First-principles data

r²SCAN gives the (103) surface of LaGeSe in P4/nmm a surface energy per unit area of 0.4 J/m².

r²SCAN gives cuspidine-type La4Ga2O9 (11-1) a surface energy per unit area of 1.0 J/m².

r²SCAN gives YB2C2 (001) in P4/mbm, #127 a surface energy per unit area of 1.8 J/m².

r²SCAN gives lanthanum vanadium trioxide (001) in Pnma, #62 a surface energy per unit area of 1.4 J/m².

r²SCAN gives the (010) surface of La2Si3 in Cmcm a surface energy per unit area of 0.7 J/m².

r2SCAN+D4 gives IrTe (01-13) in P-3m1, #164 (remark: perhaps lowered by a distortion) a surface energy per unit area of 0.2 J/m².

r²SCAN predicts that the (111) surface of TaPd12 in Im-3 has a surface energy per unit area of 1.4 J/m².

r2SCAN+rVV10 gives Ca2Sc2O5 (130) in Cmcm, #63 a surface energy per unit area of 1.2 J/m².